{"formula": "ScGaO3", "sg": "P63cm", "case": "(11-20) surface", "xc": "r²SCAN", "ionization potential [eV]": 6.7}
{"formula": "Cd2Sn2Sb3As", "sg": "C2", "xc": "r²SCAN+rVV10", "shear modulus [GPa]": 21, "Young's modulus [GPa]": 55}
{"formula": "double perovskite Ba2ScTaO6", "sg": "Fm-3m, #225", "xc": "DD-r²SCANH with spin-orbit coupling", "excess of the least direct gap over the band gap by DD-r2SCANH [eV]": 0.00}
{"formula": "MnNi15Ge4", "sg": "P4/mmm, #123", "case": "gap: HSE06", "xc": "r²SCAN, with independent particles", "thickness for an optical density of 3 at 193 nm [nm]": 52, "film's refractive index n at 193 nm": 1.59, "film's extinction coefficient k at 193 nm": 2.09}
{"formula": "inverse perovskite Ba3PbO", "xc": "r²SCAN+rVV10", "density [g/cm³]": 6.50, "energy above competing phases [meV/atom]": -67, "cohesive energy [eV/atom]": 4.17, "states at Fermi level [per eV per atom]": 0.02}
{"formula": "Ca3Ga2P4", "sg": "C2/c, #15", "xc": "HSE06", "computed least direct gap [eV]": 1.76}
{"formula": "double perovskite Ba2NiMoO6", "case": "temperature: 300", "xc": "Boltzmann equation in r²SCAN+U", "remark": "without scattering by spins", "mean lattice thermal conductivity in r2SCAN+U at 300 K [W/(m K)]": 6.60, "lattice thermal conductivity in its worst direction at 300 K by the Boltzmann equation in r2SCAN+U [W/(m K)]": 6.60, "ratio of the best direction's lattice thermal conductivity to the worst's at 300 K by the Boltzmann equation in r2SCAN+U": 1.00}
{"formula": "Ni2Zn3Si", "sg": "Fd-3m, #227", "xc": "r²SCAN", "density [g/cm³]": 7.64, "energy above competing phases [meV/atom]": -22, "cohesive energy [eV/atom]": 3.39, "states at Fermi level [per eV per atom]": 0.28}
{"formula": "CdGeO3 (cadmium metagermanate)", "sg": "C2/c, #15", "xc": "DD-r²SCANH with spin-orbit coupling", "excess of the least direct gap over the band gap by DD-r2SCANH [eV]": 0.17}
{"formula": "Sc3Fe", "sg": "Cmcm, #63", "xc": "r²SCAN", "width of the hyperbolic range of photon energy [eV]": 0.00, "chroma C*": 2, "lightness L*": 79, "redness a*": 0.00, "yellowness b*": 2, "least plasma energy over polarisations [eV]": 1.27}
{"formula": "SrWN3", "sg": "P1, #1", "xc": "r²SCAN", "density-of-states mass of the electrons [mₑ]": 4.50, "density-of-states mass of the holes [mₑ]": 5.05, "electrons' least distance to the next band, among the states near their edge [eV]": 1.27, "electron mass in the lightest direction [mₑ]": 0.57, "electron mass in the heaviest direction [mₑ]": 41.31, "distance from the electrons' edge to the other spin's [eV]": 0.00}
{"formula": "MgRuSn2", "sg": "Cmcm", "xc": "r²SCAN, with independent particles", "film's extinction coefficient k at 193 nm": 2.47, "film's refractive index n at 193 nm": 1.12, "thickness for an optical density of 3 at 193 nm [nm]": 45}
{"formula": "Sm6RuO12", "sg": "R-3, #148", "xc": "r²SCAN with the gap of HSE06, with independent particles", "film's extinction coefficient k at 365 nm": 0.83, "film's refractive index n at 365 nm": 1.93}
{"formula": "RbNa2HoI6", "sg": "C2, #5", "xc": "r²SCAN+rVV10", "remark": "4f levels left out", "computed band gap [eV]": 3.9}
{"formula": "Mg2Si5N8", "sg": "Cc", "xc": "r²SCAN, from the elastic constants", "longitudinal sound speed of a polycrystal [km/s]": 10.29, "shear sound speed of a polycrystal [km/s]": 6.14, "Debye temperature from the elastic constants [K]": 903}
{"formula": "CaAgVO4", "sg": "Pnma, #62", "xc": "r²SCAN", "density [g/cm³]": 4.52, "energy above competing phases [meV/atom]": -6, "cohesive energy [eV/atom]": 5.41}